Simulation summary

1. GaAs (F-43m), Be on Ga's site at the Ga core of the Frank partial of vacancy type, Burgers vector 1/3⟨111⟩, line along ⟨110⟩, fault plane (111), lowest core structure found, one defect per 16.0 Å of line: r2SCAN (remark: not checked against measurements; includes the potential of a charged line, which depends on the cell) transition level above the bulk valence band (+1/-1, at the core) 0.22 eV
2. InP (F-43m), O on P's site at the In core of the 30° Shockley partial, Burgers vector 1/6⟨112⟩, line along ⟨110⟩, glide plane (111), core structure: glide set, with its core atoms paired along the line, one defect per 16.7 Å of line: r2SCAN (remark: not checked against measurements) transition level above the bulk valence band (+1/0, in the bulk) 0.87 eV
3. Si (Fd-3m, no. 227), Be dopant on the Si lattice site at the Shockley partial with 90° between its line and Burgers vector, Burgers vector 1/6⟨112⟩, line along ⟨110⟩, glide plane (111), core structure: glide set, with the double-period reconstruction, one defect per 15.4 Å of line: r2SCAN (remark: not checked against measurements) transition level above the bulk valence band (0/-1, at the core) 0.24 eV, transition level above the bulk valence band (0/-1, in the bulk) 0.10 eV, transition level above the bulk valence band (-1/-2, in the bulk) 0.29 eV
4. BAs (F-43m, no. 216), Au_B substitutional defect at a 90° Shockley partial with B core, Burgers vector 1/6⟨112⟩, line along ⟨110⟩, glide plane (111), core structure: glide set, with the double-period reconstruction, one defect per 13.5 Å of line: r2SCAN (remark: not checked against measurements) transition level above the bulk valence band (+1/0, at the core) 0.37 eV, transition level above the bulk valence band (+1/0, in the bulk) 0.11 eV, transition level above the bulk valence band (0/-1, in the bulk) 0.53 eV, transition level above the bulk valence band (-1/-2, in the bulk) 1.12 eV
5. GaN (P63mc), interstitial Ni at the threading edge (a-type) dislocation, Burgers vector 1/3⟨11-20⟩, line along [0001], glide plane (1-100), core structure: 5/7 ring, one defect per 10.4 Å of line: r2SCAN (remark: not checked against measurements; an electronic state is unsure) transition level above the bulk valence band (+2/+1, in the bulk) 0.76 eV, transition level above the bulk valence band (+1/0, in the bulk) 1.49 eV
6. C (Fd-3m), interstitial C at the 30° Shockley partial, Burgers vector 1/6⟨112⟩, line along ⟨110⟩, glide plane (111), core structure: glide set, with its core atoms paired along the line, one defect per 10.1 Å of line: r2SCAN (remark: not checked against measurements) transition level above the bulk valence band (+1/0, at the core) 0.30 eV, transition level above the bulk valence band (0/-1, at the core) 3.06 eV, transition level above the bulk valence band (-1/-2, at the core) 3.86 eV, transition level above the bulk valence band (+1/0, in the bulk) 0.61 eV, transition level above the bulk valence band (0/-1, in the bulk) 3.69 eV